Simulation summary

Mg₄Se₃Te (R3m); BEEF-vdW; elastic Debye temperature 238.6 K